DFT results

OH-terminated amorphous SiO2 (4.1 OH nm⁻²), band of the O-H stretch of hydrogen-bonded OH bonded to Hf and Si (one mode per cell) at the reacting site before the step O-H* + O-HfBr3* → (O)2HfBr2* + HBr (earlier: HfBr4 binds at O-H and loses Br as HBr), cell area 1.5 nm²; r²SCAN+rVV10 (remark: one small patch, and a learned potential made the glass); average length of the stretching bonds: 0.980 Å; Cartesian interatomic force constant along the bond: 40.9 eV/Å²; H-bond contact distance between H and O: 2.01 Å
amorphous mixed oxide of indium, gallium and zinc in the atomic proportions 4:1:1, O atom (bonded to 3 In and 1 Zn at 2.04 to 2.19 Å), non-defective cell, melt-quench realization 7; HSE06 on r²SCAN geometries (remark: such values missed their lab check; a learned potential made the glass); C_Q(¹⁷O): -2.21 MHz
MgF2(110), reaction Mg(NH2)* + F* → Mg vacancy + MgF(NH2)(g) at a top Mg atom (originally bonded to 5 F), 1.58 nm² cell; RPBE//r²SCAN+rVV10 (remark: not checked against measurements; a state may be metastable); desorption energy (E_des) of the etch product: 3.79 eV
hydroxylated hexagonal La2O3(0001) surface with 10.0 OH/nm², reaction O-AlMeCl* + H2O → O-AlCl(OH)* + CH4 (co-reactant's ligand exchange; following O-H* + AlMe2Cl → O-AlMeCl* + CH4; the grafted Al is bonded to one O and one OH of the surface), 1.20 nm² surface cell; rev-vdW-DF2//r²SCAN+rVV10 (remark: not checked against measurements); E_ads before reaction (negative = bound): -0.79 eV; reaction energy from separated reactants to separated products: -1.48 eV; overall reaction energy at the best site found, separated reactants to separated products: -1.53 eV; ΔE_rxn from the separated reactants to the adsorbed products, prior to desorption: -1.61 eV; desorption energy E_des (gaseous product): 0.13 eV
the reaction HCHO* → CH2* + O* on Mo(110) precovered with 10.7 F per nm², 1.12 nm² cell; harmonic transition-state theory on rev-vdW-DF2 (remark: this method missed its lab check on clean surfaces' barriers; the layer rearranges into a higher form than its reference, and a lower one may exist; the layer has a lower arrangement that the search missed); log₁₀ of the forward rate constant kf (s⁻¹) at 200 °C: 8.6; log₁₀ of the forward rate constant kf (s⁻¹) at 300 °C: 9.4; log₁₀ of the forward rate constant kf (s⁻¹) at 400 °C: 10.0; lg(k_rev/s⁻¹) at 300 °C, site-normalised, unit coverages: -4.0
oxygen vacancy near the interface of (0001)-oriented GaN with Al2SiO5, 3.7 Å from interface 2 into the amorphous Al2SiO5, N-polar (000-1) GaN/Al2SiO5 interface, site with 1 Al + 1 Si neighbours; r2SCAN (remark: one site in one model; a metastable level in HSE06; includes a wider rearrangement of the stack; not converged with the cell's size; the same calculation in HSE06 missed its lab check); (+1/0) charge transition level above the VBM of GaN: 2.26 eV
the reaction AlH3(N(CH3)3)* → AlH3* + N(CH3)3* on Ir(111) precovered with 6.8 Cl per nm², 1.03 nm² cell; rev-vdW-DF2 (remark: this method missed its lab check on clean surfaces' barriers; only an estimate, as no saddle converged; the clean surface's value is doubtful); transition-state energy relative to that on the clean surface, both referenced to the gas phase: -0.11 eV
F-modified a-InGaZnO4 (O → 2 F, 3.4 per nm²), initially bare, recoil ejection of ZnF from the surface, kick along the outward normal to the group ZnF as a whole with ligands that it shared with its neighbours, which has 2 Zn-O, 2 Zn-F and 1 F-Ga bonds to the surface and whose Zn lies 1.20 Å below the highest atom, 1.16 nm² cell at 0 K; HSE06 on r²SCAN geometries (remark: not checked against measurements; a learned potential made the glass); unrelaxed removal energy of neutral ZnF (all atoms fixed): 8.78 eV